At the optB86b-vdW level, the lutetium carbide LuC₈ (P6/mmm, #191) (using the LaC₈ cell parameters) shows a N(E) within ~0.2 eV of EF of 0.263 states/eV per atom.

According to LDA, the Ti-Nb-Cu compound Ti₄NbCu₃ (P4/mmm, #123) has a N(E) within ~0.2 eV of EF of 1.372 states/eV per atom, a spin polarisation near the Fermi level of -0.75 % and a highest spin magnetic moment among all atomic sites of 0.437 μ_B.

At the r²SCAN level, the Sc-Rh-Pt-Pd compound ScRhPtPd (Pmmm, #47) shows a N(E) within ~0.2 eV of EF of 0.971 states/eV per atom, a mean Fermi velocity ⟨vF⟩ of 3.731 10⁵ m/s, a Drude ħω_p (rms average over x, y and z) of 5.387 eV and a direction-averaged resistivity scaling figure of merit (ρ0λ) of 7.599 10⁻¹⁶ Ω m².

At the HSE level, the hafnium platinum boride HfPt₃B (Pm3̄m, #221) (using the HfRh₃B cell parameters) shows a N(E) within ~0.2 eV of EF of 0.478 states/eV per atom.